Q: What does optB88-vdW//r²SCAN+rVV10 give for the reaction Mo(PhEt)2 → Mo(PhEt)* + PhEt (Mo(PhEt)2 = bis(ethylbenzene)molybdenum) on bare amorphous HfO$_2$ surface (1.19 nm² supercell) (remark: not checked against measurements; one patch of a glass that a learned potential made)?
A: The overall energy change of reaction from isolated reactants to isolated products is -0.84 eV.